AgCuAs₂Te₂ (Pmn2₁, no. 31), P_Te (next to 3 Ag and 1 As), 1-in-8 replacement by AM05 (remark: doubtful: it includes the strain energy of another functional's geometry) → substitution energy 0.1 eV
MgZn (Pmmn), (100) surface, 6.2 Å film by PET-OMat-S (machine-learned potential) → surface energy 0.6 J/m²
hafnium(IV) telluride, sheet by GGA-PBE → work function 4.7 eV
SnCuO₂ (P4mm, no. 99), sheet, 2-layer-thick film by r²SCAN+D3(BJ)-ATM → cleavage energy 0.3 J/m²
YAlN₂(112̄0) surface (P3m1, no. 156), 5.2 Å thick by PBE0@PBE → ionization energy 4.9 eV
CdSnO3 (C2/m) by GGA-PBEsol (remark: doubtful) → hole mass (harmonic mean over directions) 3.208 m_e
thallium hexachlorostannate(111) surface (Fm3̄m, no. 225), 11.9 Å thick by RPBE → computed smallest direct gap 2.740 eV
PbHgS₂(112̄0) surface (R3m, no. 160), 6.1 Å thick by LAK → computed band gap 1.8 eV
trimolybdenum silicide (Fm3̄m, no. 225) by GGA-PBE → density of states within about 0.4 eV of the Fermi level 0.740 states/eV per atom
Ge₄SeS₃ (Pm, no. 6) by DFT-LDA (remark: doubtful: it includes the strain energy of another functional's geometry) → energy of mixing from GeSe and GeS in the Pnma structure 5.590 meV/atom
ScSbSeTe₂, neutral Te_Sb in a sheet, periodic cell with 35 atoms by GGA-PBEsol → net spin moment of the cell 1 μB, largest spin moment on one atom 0.189 μB
La₃Ce (Pm3̄m, no. 221) by GGA-PBEsol → energy of mixing from Ce and La in the Fm-3m structure 82.61 meV/atom, density of states within about 0.4 eV of the Fermi level 2.697 states/eV per atom
Al₃P₂As (P1, no. 1), Se_As (site 1 of 2), 1-in-4 replacement by r²SCAN (remark: doubtful) → net spin moment of the cell 0.331 μB, largest spin moment on one atom 0.010 μB
SrAl₂Si₂ (P3̄m1, no. 164) by MS2 → density of states within about 0.4 eV of the Fermi level 0.093 states/eV per atom
Ni2In3, (0001) film, about 10 Å thick, with Ge for the outermost In by DFT-LDA → density of states within about 0.2 eV of the Fermi level 0.431 states/eV per atom
Pb₄SnSe₅(112̄0) surface (R3̄m, no. 166), 8.7 Å thick by PET-OMAD-S (machine-learned potential) → surface energy 0.3 J/m²